With r2SCAN, we obtain for a germanium–vacancy defect pair (Ge_Si–V_C) in 4H-SiC (hk pair with h on the Si sublattice and k on the C sublattice, net magnetic moment 1 μB when the charge is -1 and 0 μB when it is -2) (remark: this method missed its lab check) a trap level E_t − E_v (-/2-) of 2.36 eV and a trap depth E_c − E_t (-/2-) of 0.24 eV.

Calculations on an indium–tantalum defect pair (In_Hf–Ta_Hf) in baddeleyite-type HfO2 (ground-state configuration in each charge state) with HSE06 (remark: not checked against measurements) yield a trap level E_t − E_v (+/0) of 0.36 eV, a pressure coefficient of the (+1/0) transition level relative to the valence band maximum of -6 meV/GPa and a pressure dependence of the (+1/0) level depth below E_C, d(E_C − E_T)/dP of 7 meV/GPa.

Calculations on vanadium (V, which isn't a vacancy) on Al's site in alpha-Al2O3 (R-3c) (net spin 0 μB at charge +2 and 1 μB at charge +1) with HSE06 yield a trap level E_t − E_v (2+/+) of 1.38 eV and a trap depth E_c − E_t (2+/+) of 6.74 eV.

Calculations on a zinc–zinc defect pair (Zn_Ga–Zn_Ga) in wurtzite GaN (ground-state configuration in each charge state) with HSE06 (remark: the pair may not be bound; its two charges lie on unlike sites or axes; not checked against measurements) yield a trap level E_t − E_v (-/2-) of 1.17 eV, a pressure coefficient of the (-1/-2) transition level relative to the valence band maximum of 5 meV/GPa and a pressure dependence of the (-1/-2) level depth below E_C, d(E_C − E_T)/dP of 33 meV/GPa.

With HSE06, we obtain for rhenium incorporated on the aluminum sublattice (Re_Al) in ordered In0.25Al0.75P (#215) (alloy with ordered site occupancies) (remark: spin-orbit coupling matters here, and is left out; less sure for a partly filled d or f shell; the host's gap may be too narrow) a trap level E_t − E_v (+/0) of 0.93 eV, a trap depth E_c − E_t (+/0) of 1.47 eV, a trap level E_t − E_v (0/-) of 2.05 eV and a trap depth E_c − E_t (0/-) of 0.35 eV.